With r²SCAN, we obtain for tetragonal Hf1 Mg4 Y5 (space group P4/mmm) a number of electrons in occupied 4d states per Y atom of 2.4, a barycentre of the filled part of the Y 4d band referenced to the Fermi energy of -1.12 eV, a number of electrons in occupied 5d states per Hf atom of 2.9 and a barycentre of the filled part of the Hf 5d band referenced to the Fermi energy of -0.97 eV. Calculations on orthorhombic Ca2 Fe1 O4 (space group Cmce) with r²SCAN+U yield a number of electrons in occupied 3d states per Fe atom of 5.6, a barycentre of the filled part of the Fe 3d band referenced to the Fermi energy of -6.40 eV, a number of electrons in occupied 2p states per O atom of 5.2 and a barycentre of the filled part of the O 2p band referenced to the Fermi energy of -2.98 eV. Calculations on monoclinic Fe2 Ge4 In1 Y4 (space group C2/m) with r²SCAN yield a number of electrons in occupied 4d states per Y atom of 2.2, a barycentre of the filled part of the Y 4d band referenced to the Fermi energy of -2.48 eV, a number of electrons in occupied 3d states per Fe atom of 6.7, a barycentre of the filled part of the Fe 3d band referenced to the Fermi energy of -2.76 eV, a number of electrons in occupied 5s states per In atom of 1.1 and a barycentre of the filled part of the In 5s band referenced to the Fermi energy of -6.06 eV. Calculations on tetragonal Al9 Mg1 Ni2 (space group I41/amd) with r²SCAN yield a number of electrons in occupied 3d states per Ni atom of 8.9, a barycentre of the filled part of the Ni 3d band referenced to the Fermi energy of -2.73 eV, a number of electrons in occupied 3p states per Al atom of 2.3 and a barycentre of the filled part of the Al 3p band referenced to the Fermi energy of -4.36 eV. Calculations on anatase TiO2 (space group I41/amd) with r²SCAN yield a number of electrons in occupied 3d states per Ti atom of 1.9, a Ti 3d-band center vs. VBM (occupied states) of -3.28 eV, a number of electrons in occupied 2p states per O atom of 4.9 and an O 2p-band center vs. VBM (occupied states) of -2.36 eV. With r²SCAN, we obtain for monoclinic Ac1 F1 O2 Pb1 (space group P21/m) a number of electrons in occupied 6s states per Pb atom of 1.7, a Pb 6s-band center vs. VBM (occupied states) of -5.85 eV, a number of electrons in occupied 6p states per Pb atom of 1.1, a Pb 6p-band center vs. VBM (occupied states) of -2.25 eV, a number of electrons in occupied 6d states per Ac atom of 1.0 and an Ac 6d-band center vs. VBM (occupied states) of -3.09 eV. Calculations on rhombohedral K1 Ni1 O9 P3 (space group R3) with r²SCAN+U yield a number of electrons in occupied 2p states per O atom of 5.0 and an O 2p-band center vs. VBM (occupied states) of -3.15 eV. With r²SCAN, we obtain for monoclinic F9 Hf1 In3 (space group Cc) a number of electrons in occupied 2p states per F atom of 5.5 and a F 2p-band center vs. VBM (occupied states) of -4.90 eV. Calculations on tetragonal Ge1 La4 Se3 (space group I4/mmm) with r²SCAN+rVV10 yield a number of electrons in occupied 5d states per La atom of 2.0, a number of electrons in occupied 4f states per La atom of 0.2, a barycentre of the filled part of the La 4f band referenced to the Fermi energy of -2.24 eV, a number of electrons in occupied 4s states per Ge atom of 1.3, a barycentre of the filled part of the Ge 4s band referenced to the Fermi energy of -7.84 eV and a number of electrons in occupied 4p states per Ge atom of 3.0. With r²SCAN, we obtain for CaAu6Bi2 (space group P3m1) a number of electrons in occupied 5d states per Au atom of 9.8, a barycentre of the filled part of the Au 5d band referenced to the Fermi energy of -4.33 eV, a number of electrons in occupied 6s states per Bi atom of 2.0, a barycentre of the filled part of the Bi 6s band referenced to the Fermi energy of -10.80 eV, a number of electrons in occupied 6p states per Bi atom of 3.4 and a barycentre of the filled part of the Bi 6p band referenced to the Fermi energy of -2.98 eV. With r²SCAN, we obtain for monoclinic Cs1 F6 Hg1 K2 (space group P21/c) a number of electrons in occupied 2p states per F atom of 5.7 and a F 2p-band center vs. VBM (occupied states) of -2.07 eV. With r²SCAN+rVV10, we obtain for trigonal Ce1 Cl2 Ge1 Nd1 (space group P3m1) a number of electrons in occupied 4s states per Ge atom of 1.4, a Ge 4s-band center vs. VBM (occupied states) of -7.49 eV, a number of electrons in occupied 4p states per Ge atom of 3.2, a Ge 4p-band center vs. VBM (occupied states) of -1.15 eV, a number of electrons in occupied 3p states per Cl atom of 5.4 and a Cl 3p-band center vs. VBM (occupied states) of -5.12 eV.